{"formula": "Ag2Au5Pd2", "case": "(001)-oriented film, approximately 8 Å thick, indexed in the ordered unit cell, with Hg on the outermost Au sites", "xc": "PBEsol", "nearest-neighbor distance averaged over all atoms [Å]": 2.831, "geometric thickness (center to center of the outermost atoms) [Å]": 7.257, "distance from a substituted site to the nearest host atom in the film [Å]": 2.832}
{"formula": "In6Ga2TeSe7", "sg": "Cm", "case": "sheet, 1 layer", "xc": "HSE06+D3", "nearest-neighbor distance averaged over all atoms [Å]": 2.583, "geometric thickness (center to center of the outermost atoms) [Å]": 5.386, "unit-cell edge length a [Å]": 3.995, "b lattice parameter [Å]": 13.85}
{"formula": "WInO4", "sg": "Cmmm", "case": "(010) surface, 3.5 Å film", "xc": "r²SCAN", "nearest-neighbor distance averaged over all atoms [Å]": 1.979, "slab thickness between the outermost nuclei [Å]": 2.445, "shortest interatomic distance [Å]": 1.953}
{"formula": "GeMo5Nb6", "sg": "Immm, No. 71", "case": "(001)-oriented surface, thickness t = 20.3 Å", "xc": "r²SCAN", "nearest-neighbor distance averaged over all atoms [Å]": 2.735, "slab thickness between the outermost nuclei [Å]": 18.14, "shortest interatomic distance [Å]": 2.634}
{"formula": "Au2Cu3", "sg": "Immm", "case": "(001) surface, 14.6 Å film", "xc": "r²SCAN", "nearest-neighbor distance averaged over all atoms [Å]": 2.566, "slab thickness between the outermost nuclei [Å]": 12.81, "shortest interatomic distance [Å]": 2.499}
{"formula": "Mg2GaAl2", "sg": "P2/m", "case": "(001) surface, 13.8 Å film", "xc": "r²SCAN", "nearest-neighbor distance averaged over all atoms [Å]": 2.806, "slab thickness between the outermost nuclei [Å]": 12.47, "shortest interatomic distance [Å]": 2.681}
{"formula": "Ge2MgO6Sn", "sg": "R3, No. 146", "case": "nanosheet, 2L", "xc": "r2SCAN+rVV10", "nearest-neighbor distance averaged over all atoms [Å]": 1.915, "geometric thickness (center to center of the outermost atoms) [Å]": 10.11, "avg. interlayer spacing [Å]": 6.545}
{"formula": "BaCuCrAs2", "sg": "I-4m2", "case": "(100) surface, 4.1 Å film", "xc": "PBEsol", "nearest-neighbor distance averaged over all atoms [Å]": 2.515, "slab thickness between the outermost nuclei [Å]": 4.991, "shortest interatomic distance [Å]": 2.303}